Crystal; System; Functional; Remark; Minimum W-Ru distance between adsorbate W and surface Ru [Å]
WF6 adsorbed on bare RuAl(110); coverage 1.00 per nm², intact; rev-vdW-DF2; "partly dissociated, with a bond stretched by over 18%; at best metastable, as a reacted form is lower in r2SCAN+rVV10"; 2.37